Calculated properties

r2SCANh gives Ca₇Ge₁₆O₄₀Zn (Cm) a volume of 10.7 Å³/atom. r2SCAN+rVV10 predicts that Y₄Mg₃Co₂ intermetallic (P2/m) has a volume of 24.0 Å³/atom.